First-principles data

Task: estimate the r2SCAN result for hexagonal Mg2Cu3Ge (No. 194).
Answer: L* value 84, color coordinate a* -4, CIE 1976 b* coordinate 1 and CIELAB chroma C* 5

Q: What does r2SCAN give for tetragonal Sc2Mg2Ag2AuTl (No. 115)?
A: The L* value is 71, the color coordinate a* is 8, the CIE 1976 b* coordinate is -1 and the CIELAB chroma C* is 8.

Task: estimate the r2SCAN result for Ba3Rh7B2 (R-3m).
Answer: L* value 77, color coordinate a* 2, CIE 1976 b* coordinate 6 and CIELAB chroma C* 7

Task: estimate the r2SCAN+rVV10 result for BaYPdTe3 (Cmcm).
Answer: L* value 60, color coordinate a* 0.00, CIE 1976 b* coordinate -12 and CIELAB chroma C* 12